Calculated properties

r²SCAN gives v_Mo⁰ in D019 MoRh₃ (space group No. 194) (Mo-rich) an unrelaxed defect formation energy of 2.44 eV and a ΔM_tot of 0.0 Bohr magnetons.
r2SCAN with HSE06 band edges predicts that N_O in double perovskite Sr₂InTaO₆ (site 4e at 0.26 0.71 0.04) has a ZPL position for electron capture by a center of charge 0 of 3.75 eV, a Franck–Condon shift for electron capture at charge 0 of 1.22 eV, a mean phonon energy E_ph for capture of an electron by the 0 charge state of 53 meV, a Huang–Rhys factor (lower bound) for electron capture in the 0 charge state of 23.1, a configuration-coordinate crossing-point barrier for electron capture by the 0 charge state of 1.32 eV and a vertical emission energy for radiative electron capture by the 0 state of 2.54 eV.